Simulation summary

We ran r2SCAN+SOC on SnV6Sb [Pm-3] and found that its formation energy is -0.20 eV atom⁻¹.